formula	system	theory	remark	result
CH2CNC adsorbed on Ru(0001) precovered with 7.9 CH per nm²	1.02 nm² cell	rev-vdW-DF2	the layer rearranges into a lower form than its reference	net atoms-in-molecules (AIM) charge of the adsorbate -0.88 e; adsorption-induced work function change 0.03 eV; largest harmonic frequency of the adsorbed species 3071 cm⁻¹
c-CCCH(O)CHCH/Mo(321)	-	rev-vdW-DF2	-	net atoms-in-molecules (AIM) charge of the adsorbate -2.19 e; adsorption-induced work function change at a coverage of one adsorbate per 1.11 nm² -0.23 eV; largest harmonic frequency of the adsorbed species 3060 cm⁻¹